CCa₂LaP (space group P4mm), under an applied pressure of 6 GPa; r2SCAN; a-axis length: 4.727 Å; lattice constant c: 4.920 Å; crystallographic density Dx: 3.959 g/cc; average distance from each atom to its closest neighbor: 2.527 Å; distance from lanthanum to the closest atom in its first coordination shell: 2.322 Å; largest La–ligand distance in the first coordination shell: 2.322 Å
SiO2 (space group I-4m2), -1.5% biaxial strain in the (100) plane; PBEsol; energy relative to the unstrained structure: 3.742 meV per atom; mean in-plane normal stress in the tension-positive convention: -1.721 GPa
AsO₈PPb₃ (space group R3m), under an applied pressure of 4 GPa; LDA; volume change: -3.653 %
InIr₃ (space group Pm3̄m); PBEsol (remark: without LO-TO splitting); highest phonon wavenumber at q = 0 (without LO–TO splitting): 206 cm⁻¹